Simulation summary

amorphous Al₂O₃ surface at a coverage of 7.2 OH per nm², Zr atom (in C8H25N4Zr; bonded to 4 N, and to 2 O of the surface) of reacted Zr(NMe2)4 (turned into C8H25N4Zr (with H from the slab, on O)), θ = 0.45 nm⁻²
functional: r²SCAN+rVV10
remark: one small patch, and a learned potential made the glass; the surface is metastable, as it has a lower form; other products may be lower
shortest bond length Zr-N: 2.06 Å
longest bond length Zr-N: 2.58 Å
shortest bond length Zr-O (to the surface): 2.16 Å
longest bond length Zr-O (to the surface): 2.38 Å
height above the adsorbate-free surface's top heavy atom: 1.4 Å

F-covered α-cristobalite SiO₂(101) (F coverage = 4.9 nm⁻²), Zr atom (in C6H18N3Zr; bonded to 3 N, and to F and O of the surface) of reacted Zr(NMe2)4 (split into C6H18FN3Zr (with F from the slab, on O and Si) and C2H6N (on Si)), θ = 0.61 nm⁻²
functional: r²SCAN+rVV10
remark: other products may be lower
shortest bond length Zr-N: 2.01 Å
longest bond length Zr-N: 2.23 Å
bond length Zr-F (to the surface): 1.94 Å
bond length Zr-O (to the surface): 2.59 Å
height above the adsorbate-free surface's top heavy atom: 1.2 Å